- low-density a-InGaZnO4 model with ρ = 4.75 g·cm⁻³, Zn atom (bonded to 4 O; 3.63 Å from the defect) at an O vacancy holding one H (charge -1; as H on metal; the missing O was bonded to 2 In, 1 Ga and 1 Zn; nearest metals Zn at 2.1 Å, Ga at 2.2 Å, In at 2.6 Å, Ga at 3.2 Å and In at 3.2 Å): r2SCAN (remark: such values missed their lab check; a learned potential made the glass; it may ionize in a larger cell; metals trap two of the electrons, and in HSE06 such forms are almost never as stable as charge +1; includes a lasting rearrangement of the glass) C_Q(⁶⁷Zn) 39.5 MHz, asymmetry ηQ of the quadrupole coupling tensor 0.32